First-principles data

bare (100) face of TiN, surface Ti atom (bonded to 5 N, and to S of the adsorbate; 0.1 Å below the adsorbate-free surface's top heavy atom) beside intact adsorbed HexSH, coverage 0.86 per nm² | PBEsol ΔSCF on r²SCAN+rVV10 geometries (remark: its lab check passed, but had no case like this; its calibration, in a metal, may not carry over) | Fermi-referenced Ti 2p3/2 XPS binding energy calibrated to a single measured peak 454.81 eV